DFT results

amorphous HfO2 surface bearing 6.7 OH groups per nm², reaction MoOCl4 → MoOCl4* (in which the surface's O-H bond parts), 1.19 nm² periodic slab, gas held at 10 Pa | transition-state theory on optB88-vdW//r2SCAN+rVV10 (remark: r2SCAN+rVV10 missed its lab check on sticking probabilities; a structure isn't fully relaxed; includes a rearrangement of the surface; its electronic state is in doubt; one patch of a glass that a learned potential made; other bonds change too; with estimated vibrations) | log10 of the net rate per site in s⁻¹ at 150 °C, for this reaction in the absence of competing ones -7.9 | log10 of the net rate per site in s⁻¹ at 250 °C, for this reaction in the absence of competing ones -4.1 | log10 of the net rate per site in s⁻¹ at 350 °C, for this reaction in the absence of competing ones -1.5 | log10 of the net rate per site in s⁻¹ at 450 °C, for this reaction in the absence of competing ones -0.5
clean TiN (100) facet, reaction [C8H18O3P]* + Ru(tmm)(CO)3 → [C8H18O3P]Ru(tmm)(CO)2* + CO (Ru(tmm)(CO)3 = tricarbonyl(trimethylenemethane)ruthenium) at a full inhibitor layer of octylphosphonic acid (bound by OctPO3H2 → PC8H18O3* + ½ H2; 5.0 per nm²), 1.78 nm² periodic slab, gas held at 10 Pa | transition-state theory on r2SCAN+rVV10 (remark: not checked against measurements; from a constrained structure, not a true saddle; the final products' energy is unknown; with estimated vibrations) | log10 of the net rate per site in s⁻¹ at 150 °C, for this reaction in the absence of competing ones -47.3 | log10 of the net rate per site in s⁻¹ at 250 °C, for this reaction in the absence of competing ones -38.7 | log10 of the net rate per site in s⁻¹ at 350 °C, for this reaction in the absence of competing ones -32.9
α-cristobalite SiO2(101) with 4.9 Q³ silanols per nm², reaction Ru(tmm)(CO)3 → Ru(tmm)(CO)2* + CO (Ru(tmm)(CO)3 = tricarbonyl(trimethylenemethane)ruthenium) at a full inhibitor layer of (dimethylamino)trimethylsilane (bound by SiMe3(NMe2) + H* → SiC3H9* + C2H7N; 2.5 per nm²), less one molecule per cell,, 1.63 nm² periodic slab, gas held at 10 Pa | transition-state theory on ωB97M-V//r2SCAN+rVV10 (remark: not checked against measurements; with estimated vibrations) | log10 of the net rate per site in s⁻¹ at 150 °C, for this reaction in the absence of competing ones -12.4 | log10 of the net rate per site in s⁻¹ at 250 °C, for this reaction in the absence of competing ones -10.0 | log10 of the net rate per site in s⁻¹ at 350 °C, for this reaction in the absence of competing ones -8.4
bare Cu(111), reaction Ru(EtCp)2 → C14H17Ru* + H* (by C-H scission; Ru(EtCp)2 = bis(ethylcyclopentadienyl)ruthenium) at a full inhibitor layer of p-toluidine (bound by toluidine → C7H8N* + ½ H2; 4.0 per nm²), less one molecule per cell,, 1.48 nm² cell, gas at 10 Pa | transition-state theory on rev-vdW-DF2//r2SCAN+rVV10 (remark: not checked against measurements; an unconfirmed saddle; assumes that the H is carried off; the inhibitors move aside, over an unknown barrier; with estimated vibrations) | log10 of the net rate per site in s⁻¹ at 150 °C, for this reaction in the absence of competing ones -5.0 | log10 of the net rate per site in s⁻¹ at 250 °C, for this reaction in the absence of competing ones -4.2 | log10 of the net rate per site in s⁻¹ at 350 °C, for this reaction in the absence of competing ones -3.6